Computed values

Q: What does PBE0-D3(BJ) give for the gas-phase reaction ZnH(OMe) → ZnH + OMe?
A: The Zn-O bond length to the leaving ligand in the reactant is 1.759 Å, the total bond order to the leaving ligand (Wiberg-Mayer analysis) is 0.38, the relaxed force constant of the breaking bond is 352 N/m, the net charge on the dissociating ligand in the undissociated reactant from Bader analysis is -0.65 e and the non-ZPE-corrected dissociation energy to fragments in their unrelaxed geometries is 365 kJ mol⁻¹.

Q: What does HSE06 ΔSCF on r²SCAN+rVV10 geometries give for an O atom (bonded to H and C; donating an H bond to O) of intact adsorbed HCOOH on clean amorphous InGaZnO4 surface (adsorbate coverage of 0.86 per nm²) (remark: not checked against measurements; one small patch, and a learned potential made the glass; at best metastable, as a reacted form is lower)?
A: The change in oxygen 1s binding energy from that of oxygen bonded to hydrogen and carbon in HCOOH vapor is -0.91 eV.